According to HSE06, Cu at the Sn position (Cu_{Sn}) in cubic BaSnO3 (Pm-3m, cubic) (on 1 of 7 sublattice sites) has a calculated gap between filled and empty levels of 0.000 eV, a net spin moment of the cell of 1 μB and a largest spin moment on one atom of 0.950 μB.
At the HSE12s level, a 2D form of Ge3As2P (C2/m, monoclinic) (1-layer) shows an ionization potential of 5.9 eV.
According to PBEsol, K3ZnH5 (I4/mcm) has a formation energy of -0.3 eV/atom.
According to rev-vdW-DF2, S at the N position (S_{N}) in SrTaNO2 (P4mm, tetragonal) (on 1 of 6 sublattice sites) (remark: doubtful: it includes the strain energy of another functional's geometry) has a substitution energy of 0.4 eV.
According to rev-vdW-DF2, a 2D form of ordered GaTe0.5Se0.5 (P6_3mc, hexagonal) (2-layer) (remark: doubtful) has an electron affinity of 4.9 eV.
At the MS-B86bl level, a NbW2(0001) slab (P-3m1, trigonal) (11.0 Å thick film) shows a density of states within about 0.2 eV of the Fermi level of 0.868 states/eV per atom.
At the GAM level, a neutral C interstitial in HfTa2Nb3N6 (P-6m2) (48-atom cell, from the pure elements) (remark: doubtful: it includes the strain energy of another functional's geometry) shows a formation energy of 5.3 eV.
According to PBEsol, a VCoGe(010) slab (Pnma, orthorhombic) (7.3 Å thick film) has a work function of 4.7 eV.
According to HSE06, Cd at the Cr position (Cd_{Cr}) in C15 NbCr2 (on 1 of 16 sublattice sites) has a substitution energy of 0.9 eV.
According to optB86b-vdW, Ag substituting for Cu in TiCu2Al (Fm-3m) (1 in 16) (remark: doubtful: it includes the strain energy of another functional's geometry) has a substitution energy of 0.6 eV.
At the LDA level, Ti at the Zr position (Ti_{Zr}) in ZrInSb2 (Amm2, orthorhombic) (on 1 of 6 sublattice sites) shows a density of states within about 0.4 eV of the Fermi level of 0.398 states/eV per atom.
At the PBEsol level, the (11-20) surface of InAlSe2 (R3m) (9.3 Å film) shows a calculated band gap of 0.7 eV.
At the HISS level, a neutral Ga vacancy in a sheet of GaBNP (32-atom cell) (remark: doubtful) shows an ionization potential of 5.8 eV.
According to LDA, Ir at the Pd position (Ir_{Pd}) in Ba4PdP2 (I-42d, tetragonal) (on 1 of 4 sublattice sites) (remark: doubtful) has a net spin moment of the cell of 0.000 μB and a largest spin moment on one atom of 0.000 μB.
According to HSE06, the (001) surface of K2IrBr6 (C2/m) (17.8 Å film) (remark: doubtful: it includes the strain energy of another functional's geometry) has a surface energy of 0.1 J/m2.
At the r²SCAN level, LaSc2Ni (P4/mmm, tetragonal) shows a density of states within about 0.2 eV of the Fermi level of 1.106 states/eV per atom and a mean Fermi velocity of 3.300 10⁵ m/s.
According to PBEsol, the (010) surface of BaCaZn (C2/m) (8.9 Å film) has a density of states within about 0.2 eV of the Fermi level of 1.178 states/eV per atom.
At the MACE-MPA-0 (machine-learned potential) level, FeCo4Ni2 (R3m) (remark: without LO-TO splitting) shows a highest zone-center phonon of 254 cm-1.
According to HSE06, Nb2Co3Zn2 (R-3m, rhombohedral) has a magnetic moment of 0.2 μB/atom.
At the PBEsol level, Y2FeGa6 (Fm-3m, cubic) shows a bulk modulus of 95 GPa.
At the r²SCAN level, Zn at the Ag position (Zn_{Ag}) (site 4 of 7) in Pd3Ag13 (Amm2, orthorhombic) (on 1 of 26 sublattice sites) shows a substitution energy of -0.1 eV.
According to OFR2, Au3In (Pmmn) (remark: doubtful: it includes the strain energy of another functional's geometry) has a formation energy of -0.1 eV/atom.
At the LDA level, a CrRu3(0001) slab (P6_3/mmc, hexagonal) (6.3 Å thick film) shows a magnetic moment of 0.1 μB/atom.
According to r²SCAN, Sn at the In position (Sn_{In}) in MoPd6In (P4/mmm, tetragonal) (on 1 of 4 sublattice sites) has a density of states within about 0.4 eV of the Fermi level of 0.547 states/eV per atom, a spin polarisation near the Fermi level of 39.87 %, a net spin moment of the cell of 5.038 μB and a largest spin moment on one atom of 1.141 μB.